r²SCAN+rVV10 with HSE06 band edges gives Ba3W2O9(01-12) grown on Rb2PbCl6(110) a valence band offset ΔEv (positive if lower in Rb2PbCl6) of 1.36 eV and a conduction band offset ΔEc (positive if lower in Rb2PbCl6) of 4.01 eV.

r²SCAN+rVV10 with HSE06 band edges predicts that CuGaTe2(110) grown on TlI(010) has a valence band offset ΔEv (positive if lower in TlI) of 0.925 eV and a conduction band offset ΔEc (positive if lower in TlI) of -0.125 eV.